H$_{3}$PO$_{4}$-induced scission of the Si–O linkage of Si(OH)$_{3}$-OH in the aqueous phase, associative attack at 1 molar etchant, with 6 more water molecules included explicitly / ωB97M-V/SMD//B3LYP-D4 (remark: this method missed its lab check) / Gibbs free energy of association of the separated reactants into the reactant complex at 25 °C 26.1 kJ/mol / Gibbs free energy change at 25 °C from the separated reactants to transition state 1 (Si-O bond-forming step) 63.5 kJ/mol / ΔG for forming the first intermediate, an adduct, from the separate reactants at 25 °C 56.9 kJ/mol / free energy of the hydrogen-transfer transition state TS2 with respect to the isolated reactants at 25 °C 66.2 kJ/mol / ΔG of the second intermediate vs. separated reactants (adduct, 25 °C) 52.8 kJ/mol / relative Gibbs energy of TS3 (Si-O scission, 25 °C, separated reactants = 0) 63.8 kJ/mol
α-cristobalite SiO$_{2}$(101) slab bearing 4.9 single silanols (≡Si-OH) per square nanometer of surface, band of the rock of CH3 bonded to Si (the highest in wavenumber of 3 such; 3 modes per cell) at the reacting site before the step O-SiMe3* + SiH(NMe2)3 → O-SiH(NMe2)2* + SiMe3(NMe2) (earlier: SiMe3(NMe2) binds at O-H and loses NMe2 as HNMe2), in-plane cell area of 1.6 nm² / r2SCAN+rVV10 / assigned motion's contribution to the vibrational band 71 %
gas-phase formation of BBr$_{2}$SiHCl$_{2}$ and HBr from BBr$_{3}$ and SiH$_{2}$Cl$_{2}$ by silylation / transition-state theory with Eckart tunneling on PW6B95-D3(BJ)//ωB97X-D3(BJ) (remark: not checked against measurements) / log10 rate constant (cm3 molecule-1 s-1, 100 °C, high-P limit) -34.8 / log10 rate constant (cm3 molecule-1 s-1, 200 °C, high-P limit) -30.6 / log10 rate constant (cm3 molecule-1 s-1, 300 °C, high-P limit) -27.8 / log10 rate constant (cm3 molecule-1 s-1, 400 °C, high-P limit) -25.8
β-Si3N4(0001) with 6.0 F and 6.0 NH per nm², after adsorbing 1.3 HF per nm², removal of one surface atom as NH3(g), 1.50 nm² cell / RPBE//r2SCAN+rVV10 (remark: not checked against measurements; a rebuilt layer, which a real surface needn't reach; an upper bound) / minimum removal energy over the sites sampled, any ligands coming from the surface 3.25 eV